Compound, Space group, Case, Method, γ_surf [J m⁻²], experimental value
hexagonal Y2CTe(10-12) surface, "P63/mmc, no. 194", -, DFT (r2SCAN), 0.95, -
Mg2Ge3O8, P4332, (110) surface, DFT (r2SCAN), 1.47, -
A15 Nb(310) surface, -, -, DFT (r2SCAN), 2.23, "Nb (Im-3m): mean surface energy = 2.21 J/m² (at melting point, in vacuum, zero creep)"
orthorhombic La3Pt4Zn4(121) surface, "Immm, no. 71", -, DFT (r2SCAN), 1.02, -
rhombohedral Pd3HgPbSe2(0001) surface, "R-3m, no. 166", -, DFT (r2SCAN), 0.30, -
monoclinic AlI3Cl6(100) surface, "C2/c, no. 15", -, r²SCAN+rVV10, 0.13, -
Ti4Hg2N, Fd-3m, (311) surface, DFT (PBEsol), 1.50, -
Ni2TiTe3, P21/m, (10-1) surface, r²SCAN+rVV10, 0.21, -